{"compound": "hydrogenated amorphous silicon carbon nitride (SiCN:H) with 39 at.% H (model composition Si₃₆N₂₂C₂₈H₅₄)", "system": "reaction Si-CH3 + HF → Si-F + CH4 of one molecule with one Si-CH3 bond, for one representative 1.87 Å Si–C bond, attacked Si coordinated by 2 N and 2 C, leaving C by 3 H and 1 Si, at 107°, 111° and 115° to the breaking bond", "method": "r²SCAN+rVV10", "remark": "this method missed its lab check on reaction energies; the glass is a bond-switching model", "reaction energy (from the free gas and the empty glass, with the by-product removed to the gas, negative if favourable) [eV]": -1.73}
{"compound": "(H₂)_i in a-InGaO (In:Ga = 3:1)", "system": "mean over sites beside voids", "method": "DD-PBE0 + transition-state theory with r²SCAN prefactors", "remark": "a learned potential made the glass; not checked against measurements", "log10 of the lowest-barrier hop's rate per second (charge 0, from H2 to one H on metal and a hydroxyl, at 100 °C)": 5.4, "log10 of the lowest-barrier hop's rate per second (charge 0, from H2 to one H on metal and a hydroxyl, at 250 °C)": 7.4, "log10 of the lowest-barrier hop's rate per second (charge 0, from H2 to one H on metal and a hydroxyl, at 400 °C)": 8.5}
{"compound": "orthorhombic (Pca2_1) Hf₀.₅Zr₀.₅O₂(111) ferroelectric capacitor with Ru(0001) electrodes at zero bias", "system": "6 cation planes thick, ordered alloy, hcp Ru strained to fit the film, abrupt single-domain model, polarization counted from cubic fluorite, with 1/2 O removed for each outermost cation at its top interface, polarized toward the top interface", "method": "TASK on r²SCAN+rVV10 geometries", "remark": "the same calculation in HSE06 missed its lab check", "electron barrier (interface that the polarization points away from) [eV]": 2.11, "electron barrier (interface that the polarization points toward) [eV]": 1.92, "hole barrier (interface that the polarization points away from) [eV]": 3.21, "hole barrier (interface that the polarization points toward) [eV]": 3.40}
{"compound": "AbA BaB AbA BaB polytype of 4-layer MoSe₂", "system": "stacking notation starts at the bottom, capitals mark anions", "method": "r²SCAN+rVV10", "remark": "not checked against measurements", "mean electrostatic potential at layer 2's atoms minus layer 1's (from the bottom) [mV]": 7.4, "electron transfer upward from layer 1 to layer 2 [×10¹² cm⁻²]": -0.09, "mean electrostatic potential at layer 3's atoms minus layer 2's (from the bottom) [mV]": 0.0, "electron transfer upward from layer 2 to layer 3 [×10¹² cm⁻²]": 0.00, "mean electrostatic potential at layer 4's atoms minus layer 3's (from the bottom) [mV]": -7.4, "electron transfer upward from layer 3 to layer 4 [×10¹² cm⁻²]": 0.09}